Computed values

crystal	symmetry	system	functional	remark	result
Ti4MnSe8	F-43m	-	PBEsol	-	mean atomic volume 21 A^3/atom
Fr2MgF4	I4/mmm	(100) surface, 4.2 Å film	r2SCAN	-	conduction band minimum below the vacuum level 0.7 eV
Pd12In3Sn	P4/mmm	neutral palladium vacancy (site 5 of 5), 32-atom cell, μ_i = μ_i(pure element)	GAM	doubtful: it includes the strain energy of another functional's geometry	defect formation energy 1.4 eV
Ti5VC3	Cmmm	neutral vanadium vacancy, 36-atom cell, μ_i = μ_i(pure element)	HSE06	doubtful: it includes the strain energy of another functional's geometry	defect formation energy 5.1 eV
Hf5MnRh4	P4/mmm	(110) surface, 9.0 Å film	r2SCAN+rVV10	doubtful: it includes the strain energy of another functional's geometry	surface energy per unit area 1.9 J/m^2
Nb4AlGeC2	P-6m2	neutral niobium on the germanium site, 32 atoms per supercell	BEEF-vdW	-	density of states within about 0.4 eV of the Fermi energy 0.429 states/eV per atom
Pt5Cu4	P1	-	BEEF-vdW	-	density of states within about 0.4 eV of the Fermi energy 0.798 states/eV per atom
GaAlSeS	P-3m1	neutral gallium vacancy, 32 atoms per supercell	rVV10	doubtful	total spin magnetic moment of the cell 0.337 Bohr magnetons; largest atomic spin magnetic moment 0.031 Bohr magnetons